DFT results

MgZnPd6Cu4 in #164, superlattice period 1 + 1 by SevenNet-l3i5 (machine-learned potential) -> VRH shear modulus G 23.01 GPa, Young's modulus E in the Hill approximation 65.35 GPa, second-order elastic constant C11 214.0 GPa, second-order elastic constant C12 115.5 GPa, second-order elastic constant C13 83.95 GPa, second-order elastic constant C33 235.0 GPa
W8CoNi in #85, superlattice period 2 + 2 by EAM (force field) -> VRH shear modulus G 118.4 GPa, Young's modulus E in the Hill approximation 303.0 GPa, Poisson's ratio νH in the Hill approximation 0.280, longitudinal wave speed cL in a polycrystal 4.738 km s⁻¹, polycrystalline transverse sound velocity 2.621 km s⁻¹, ΘD (elastic) 350.1 K
V2CoIrNi2Si6 in #6, superlattice period 1 + 1 by MACE-MPA-0 (machine-learned potential) -> VRH shear modulus G 51.83 GPa, Young's modulus E in the Hill approximation 139.7 GPa, Poisson's ratio νH in the Hill approximation 0.348, longitudinal wave speed cL in a polycrystal 5.956 km s⁻¹, polycrystalline transverse sound velocity 2.878 km s⁻¹, ΘD (elastic) 398.4 K
MnPd2Si in #63 by MACE-MPA-0 (machine-learned potential) (remark: doubtful: it relaxed to a cell whose proportions differ from the given one's by over 8%) -> VRH shear modulus G 43.43 GPa, Young's modulus E in the Hill approximation 116.7 GPa, highest Γ-point phonon frequency of the simulation cell 371.6 cm^-1, Poisson's ratio νH in the Hill approximation 0.344, longitudinal wave speed cL in a polycrystal 4.672 km s⁻¹, polycrystalline transverse sound velocity 2.278 km s⁻¹
Al2SSe2 in I41md by PET-OMat-S (machine-learned potential) -> VRH shear modulus G 19.05 GPa, Young's modulus E in the Hill approximation 46.35 GPa, second-order elastic constant C11 70.34 GPa, second-order elastic constant C12 12.29 GPa, second-order elastic constant C13 10.35 GPa, second-order elastic constant C33 44.46 GPa
BaAu2AlGa in #11, superlattice period 2 + 2 by MACE-MPA-0 (machine-learned potential) -> VRH shear modulus G 23.72 GPa, Young's modulus E in the Hill approximation 62.60 GPa, Poisson's ratio νH in the Hill approximation 0.320, longitudinal wave speed cL in a polycrystal 3.173 km s⁻¹, polycrystalline transverse sound velocity 1.634 km s⁻¹, ΘD (elastic) 190.3 K
Gd3GaO in Pm-3m by MACE-MPA-0 (machine-learned potential) -> VRH shear modulus G 41.89 GPa, Young's modulus E in the Hill approximation 108.5 GPa, second-order elastic constant C11 154.5 GPa, second-order elastic constant C12 55.23 GPa, second-order elastic constant C44 37.39 GPa, Poisson's ratio νH in the Hill approximation 0.295
zirconium germanate in #65 by MACE-MPA-0 (machine-learned potential) -> VRH shear modulus G 96.34 GPa, Young's modulus E in the Hill approximation 248.4 GPa, highest Γ-point phonon frequency of the simulation cell 742.1 cm^-1, Poisson's ratio νH in the Hill approximation 0.289, longitudinal wave speed cL in a polycrystal 7.707 km s⁻¹, polycrystalline transverse sound velocity 4.198 km s⁻¹
MoWCr2Ni2 in #51, superlattice period 2 + 2 by PET-OMat-S (machine-learned potential) -> VRH shear modulus G 101.2 GPa, Young's modulus E in the Hill approximation 266.6 GPa, Poisson's ratio νH in the Hill approximation 0.317, longitudinal wave speed cL in a polycrystal 5.856 km s⁻¹, polycrystalline transverse sound velocity 3.034 km s⁻¹, ΘD (elastic) 434.4 K
MgZnO2 in P3m1, 1 + 1 superlattice by PBEsol -> VRH shear modulus G 42.84 GPa, Young's modulus E in the Hill approximation 115.9 GPa, Poisson's ratio νH in the Hill approximation 0.352, longitudinal wave speed cL in a polycrystal 6.634 km s⁻¹, polycrystalline transverse sound velocity 3.167 km s⁻¹, ΘD (elastic) 465.5 K
Sc2Ti2GaGe in #99, superlattice period 1 + 1 by PET-OMat-S (machine-learned potential) -> VRH shear modulus G 44.48 GPa, Young's modulus E in the Hill approximation 114.0 GPa, highest Γ-point phonon frequency of the simulation cell 279.7 cm^-1, Poisson's ratio νH in the Hill approximation 0.282, longitudinal wave speed cL in a polycrystal 5.530 km s⁻¹, polycrystalline transverse sound velocity 3.047 km s⁻¹
Fe6ScAlN in #123, superlattice period 2 + 2 by MACE-MPA-0 (machine-learned potential) -> VRH shear modulus G 48.87 GPa, Young's modulus E in the Hill approximation 132.8 GPa, second-order elastic constant C11 255.5 GPa, second-order elastic constant C12 84.93 GPa, second-order elastic constant C13 146.1 GPa, second-order elastic constant C33 160.3 GPa
CoNiInSb in Pmn21 by PET-OMat-S (machine-learned potential) -> VRH shear modulus G 42.74 GPa, Young's modulus E in the Hill approximation 113.8 GPa, highest Γ-point phonon frequency of the simulation cell 245.0 cm^-1, Poisson's ratio νH in the Hill approximation 0.331, longitudinal wave speed cL in a polycrystal 4.466 km s⁻¹, polycrystalline transverse sound velocity 2.244 km s⁻¹
La2Ni2SnSiN2 in P4mm, 1 + 1 superlattice by SevenNet-0 (machine-learned potential) -> VRH shear modulus G 36.23 GPa, Young's modulus E in the Hill approximation 99.72 GPa, highest Γ-point phonon frequency of the simulation cell 598.5 cm^-1, Poisson's ratio νH in the Hill approximation 0.376, longitudinal wave speed cL in a polycrystal 5.106 km s⁻¹, polycrystalline transverse sound velocity 2.276 km s⁻¹
Cu3Ni3Sn2 in #164, superlattice period 2 + 2 by PET-OMat-S (machine-learned potential) -> VRH shear modulus G 46.60 GPa, Young's modulus E in the Hill approximation 125.2 GPa, Poisson's ratio νH in the Hill approximation 0.344, longitudinal wave speed cL in a polycrystal 4.606 km s⁻¹, polycrystalline transverse sound velocity 2.249 km s⁻¹, ΘD (elastic) 315.0 K
BaSrNi2Zn2Si2Ge2 in #3, superlattice period 2 + 2 by PET-OMat-S (machine-learned potential) -> VRH shear modulus G 38.10 GPa, Young's modulus E in the Hill approximation 96.59 GPa, Poisson's ratio νH in the Hill approximation 0.268, longitudinal wave speed cL in a polycrystal 4.532 km s⁻¹, polycrystalline transverse sound velocity 2.552 km s⁻¹, ΘD (elastic) 316.0 K
HfTiSe3 in #11 by SevenNet-l3i5 (machine-learned potential) -> VRH shear modulus G 28.30 GPa, Young's modulus E in the Hill approximation 71.73 GPa, highest Γ-point phonon frequency of the simulation cell 282.1 cm^-1, Poisson's ratio νH in the Hill approximation 0.268, longitudinal wave speed cL in a polycrystal 3.545 km s⁻¹, polycrystalline transverse sound velocity 1.997 km s⁻¹
NaPoSeS in #13, superlattice period 2 + 2 by PET-MAD-S 1.6 (machine-learned potential) -> VRH shear modulus G 21.70 GPa, Young's modulus E in the Hill approximation 56.00 GPa, Poisson's ratio νH in the Hill approximation 0.290, longitudinal wave speed cL in a polycrystal 3.624 km s⁻¹, polycrystalline transverse sound velocity 1.970 km s⁻¹, ΘD (elastic) 222.4 K
Pt2Ag5Au5 in Pmmm, 1 + 1 superlattice by PET-MAD-S 1.6 (machine-learned potential) -> VRH shear modulus G 30.06 GPa, Young's modulus E in the Hill approximation 83.16 GPa, Poisson's ratio νH in the Hill approximation 0.383, longitudinal wave speed cL in a polycrystal 3.204 km s⁻¹, polycrystalline transverse sound velocity 1.395 km s⁻¹, ΘD (elastic) 181.9 K
AgNi in #65 by PET-OMat-S (machine-learned potential) -> VRH shear modulus G 42.07 GPa, Young's modulus E in the Hill approximation 113.4 GPa, highest Γ-point phonon frequency of the simulation cell 277.4 cm^-1, Poisson's ratio νH in the Hill approximation 0.348, longitudinal wave speed cL in a polycrystal 4.304 km s⁻¹, polycrystalline transverse sound velocity 2.079 km s⁻¹
LaLuK2F8 in #123, superlattice period 1 + 1 by SevenNet-l3i5 (machine-learned potential) -> VRH shear modulus G 29.35 GPa, Young's modulus E in the Hill approximation 75.68 GPa, second-order elastic constant C11 120.9 GPa, second-order elastic constant C12 46.33 GPa, second-order elastic constant C13 29.56 GPa, second-order elastic constant C33 93.82 GPa
CuNiZn2Ge in P2/c, 2 + 2 superlattice by MACE-MPA-0 (machine-learned potential) -> VRH shear modulus G 41.84 GPa, Young's modulus E in the Hill approximation 110.4 GPa, Poisson's ratio νH in the Hill approximation 0.320, longitudinal wave speed cL in a polycrystal 4.608 km s⁻¹, polycrystalline transverse sound velocity 2.373 km s⁻¹, ΘD (elastic) 324.0 K
NaAgCdS2 in #156 by PET-OMAD-S (machine-learned potential) -> VRH shear modulus G 14.73 GPa, Young's modulus E in the Hill approximation 39.06 GPa, second-order elastic constant C11 76.82 GPa, second-order elastic constant C12 39.50 GPa, second-order elastic constant C13 19.30 GPa, second-order elastic constant C33 45.80 GPa
ordered Al0.5Ga0.5N in #156, superlattice period 3 + 3 by PBEsol -> VRH shear modulus G 112.4 GPa, Young's modulus E in the Hill approximation 282.9 GPa, Poisson's ratio νH in the Hill approximation 0.259, Vickers hardness (empirical model) 16.97 GPa, longitudinal wave speed cL in a polycrystal 8.533 km s⁻¹, polycrystalline transverse sound velocity 4.870 km s⁻¹